DFT results

Compound  System  Theory  Remark  E_vac − E_CBM(bulk) at the surface with the higher vacuum level [eV]  E_vac − E_CBM(bulk) at the face with the lower vacuum level [eV]
slab model of the monoclinic Hf0.5Zr0.5O2 (001) surface (P21/c, free-standing, 6 cation layers)  layered Hf/Zr ordering, 1 adsorbed NH3 per face, 27 Å² surface cell  one-shot HSE06 on r2SCAN+rVV10 orbitals and geometries  not checked against measurements; sensitive to the arrangement of H; the k-mesh can miss a band edge  1.81  1.66